Computed values

According to MACE-MPA-0 (machine-learned potential), In2Ga3AlAsP5 (Cm) has a longitudinal speed of sound in a polycrystal of 5.423 km/s, a transverse speed of sound in a polycrystal of 2.932 km/s and an elastic Debye temperature of 341.8 K.

At the MACE-MPA-0+D3(BJ) (machine-learned potential) level, cubic SrSnO3 (Pm-3m) shows a longitudinal speed of sound in a polycrystal of 6.554 km/s, a transverse speed of sound in a polycrystal of 3.789 km/s and an elastic Debye temperature of 524.5 K.

According to PET-MAD-S 1.6+D3(BJ) (machine-learned potential), InAl<sub>5</sub>P<sub>4</sub>As<sub>2</sub> (Cm, #8) has a longitudinal speed of sound in a polycrystal of 6.296 km/s, a transverse speed of sound in a polycrystal of 3.546 km/s and an elastic Debye temperature of 420.2 K.

At the DFT (PBE) level, YGaAl2O6 (R3) shows a longitudinal speed of sound in a polycrystal of 7.572 km/s, a transverse speed of sound in a polycrystal of 4.053 km/s and an elastic Debye temperature of 618.7 K.

According to DFT (PBEsol), Ga<sub>3</sub>InAl<sub>2</sub>As<sub>4</sub>N<sub>2</sub> (Cm, #8) has a longitudinal speed of sound in a polycrystal of 5.478 km/s, a transverse speed of sound in a polycrystal of 3.036 km/s and an elastic Debye temperature of 379.1 K.

Experimentally, AlAs (F-43m) has a longitudinal speed of sound of 5.7 km/s (approximate, derived from GaAs/AlAs superlattice line frequencies with elastic model, along growth axis, Raman folded acoustic phonons) and a Debye temperature of 416 K (single crystal). At the r²SCAN+D3(BJ) level, aluminum arsenide shows a longitudinal speed of sound in a polycrystal of 6.100 km/s, a transverse speed of sound in a polycrystal of 3.482 km/s and an elastic Debye temperature of 407.8 K.

According to DFT (PBEsol), Sr<sub>4</sub>TeSe<sub>3</sub> (Pm-3m, #221) has a longitudinal speed of sound in a polycrystal of 4.070 km/s, a transverse speed of sound in a polycrystal of 2.386 km/s and an elastic Debye temperature of 249.2 K.

According to DFT (PBEsol), Ga4Sb3As (P-43m) has a longitudinal speed of sound in a polycrystal of 4.230 km/s, a transverse speed of sound in a polycrystal of 2.437 km/s and an elastic Debye temperature of 268.4 K.

According to DFT (PBE), SnGeF<sub>4</sub> (C222<sub>1</sub>, #20) has a longitudinal speed of sound in a polycrystal of 2.034 km/s, a transverse speed of sound in a polycrystal of 1.255 km/s and an elastic Debye temperature of 153.7 K.

At the DFT (PBEsol) level, AlScLa<sub>2</sub>O<sub>6</sub> (Cm, #8) shows a longitudinal speed of sound in a polycrystal of 6.192 km/s, a transverse speed of sound in a polycrystal of 3.169 km/s and an elastic Debye temperature of 428.0 K.

As measured, CdS (P63mc) has a transverse speed of sound of 1.8 km/s (300 K) and a Debye temperature of 210 K (300 K). As measured, CdS (hexagonal, point group 6mm, P63mc) has a longitudinal speed of sound of 4500 m/s (single crystal, extensional mode). At the MACE-MPA-0 (machine-learned potential) level, NaCl-type cadmium sulfide shows a longitudinal speed of sound in a polycrystal of 4.414 km/s, a transverse speed of sound in a polycrystal of 2.309 km/s and an elastic Debye temperature of 279.3 K.

At the DFT (PBEsol) level, SrBa<sub>3</sub>Cl<sub>8</sub> (Pm-3m, #221) shows a longitudinal speed of sound in a polycrystal of 3.843 km/s, a transverse speed of sound in a polycrystal of 1.942 km/s and an elastic Debye temperature of 207.5 K.

According to PBEsol+D3, inverse perovskite SnCa<sub>3</sub>O (remark: doubtful) has a longitudinal speed of sound in a polycrystal of 5.821 km/s, a transverse speed of sound in a polycrystal of 3.653 km/s and an elastic Debye temperature of 431.5 K.

According to PET-OMat-S (machine-learned potential), Al<sub>3</sub>GaIn<sub>2</sub>SbAs<sub>5</sub> (Cm, #8) has a longitudinal speed of sound in a polycrystal of 4.623 km/s, a transverse speed of sound in a polycrystal of 2.634 km/s and an elastic Debye temperature of 292.3 K.

At the r²SCAN+rVV10 level, MgSiAsP (I2<sub>1</sub>2<sub>1</sub>2<sub>1</sub>, #24) shows a longitudinal speed of sound in a polycrystal of 6.294 km/s, a transverse speed of sound in a polycrystal of 3.377 km/s and an elastic Debye temperature of 401.2 K.

According to PET-OMAD-S (machine-learned potential), KH (Fm-3m) has a longitudinal speed of sound in a polycrystal of 4.338 km/s, a transverse speed of sound in a polycrystal of 2.670 km/s and an elastic Debye temperature of 312.9 K.